DFT results

Compound & System & Functional & Remark & Result \\
\hline
O interstitial near the amorphous Al2O3/amorphous InGaZnO4 interface & z = 2.3 Å into a-InGaZnO4 (z = 0 at interface 1), nearest bonded atoms 2 O at q = +2, 2 Ga and 1 Zn at q = -2 & TASK & one site in one model; a metastable level in HSE06; the glass itself may hold the carrier; the defect moves or rebonds away from this site; not converged with the cell's size; the same calculation in HSE06 missed its lab check & ε(0/-1) − E_VBM, a-InGaZnO4 0.70 eV \\
an O vacancy with added N near the interface of amorphous SiO2 on amorphous InGaZnO4 (model 2) & 1.2 Å into the amorphous InGaZnO4 from interface 1 & TASK & one site in one model; the glass itself may hold the carrier; the same calculation in HSE06 missed its lab check & ε(+1/0) − E_VBM, a-InGaZnO4 0.67 eV; ε(0/-1) − E_VBM, a-InGaZnO4 1.68 eV \\